DFT results

* S interstitial at the asymmetric 70° (10 -6 -4 1)/(8 -6 -2 -9) grain boundary in hcp Ru, site no. 40 of 76 in order of increasing energy from a machine-learning potential, 0.99 solutes per nm²: r²SCAN (remark: not checked against measurements) segregation energy relative to the most stable bulk Ru site (negative = bound) -1.03 eV